formula & system & theory & remark & result \\
\hline
Ga on Si's site near the interface of amorphous SiO2 on amorphous InGaZnO4 & 0.1 Å into the amorphous SiO2 from interface 1, at a site bonded to 4 O & DFT (r2SCAN) & one site in one model; shallow levels aren't counted & stable charge with the Fermi level at the VBM of amorphous InGaZnO4 0.00 e; stable charge with the Fermi level at the CBM of amorphous InGaZnO4 -1 e \\
interstitial O near the interface of amorphous HfO2 on amorphous InGaZnO4 & 1.1 Å into the amorphous InGaZnO4 from interface 1, bonded to 1 Hf + 1 O + 1 Zn at charge +2, bonded to 2 In + 1 Zn at charge -2 & TASK & one site in one model; shallow levels aren't counted; includes a wider rearrangement of the stack; the defect moves or rebonds away from this site & stable charge with the Fermi level at the VBM of amorphous InGaZnO4 2 e; stable charge with the Fermi level at the CBM of amorphous InGaZnO4 -2 e \\
single oxygen vacancy with an added SH unit near the amorphous Al2O3/amorphous InGaZnO4 heterointerface & 0.6 Å into the amorphous Al2O3 from interface 1 & TASK & one site in one model; shallow levels aren't counted; the passivant doesn't stay bonded at the defect; the defect moves or rebonds away from this site; includes a wider rearrangement of the stack; a more oxidized form may be more stable; its depth differs with its charge & stable charge with the Fermi level at the VBM of amorphous InGaZnO4 5 e \\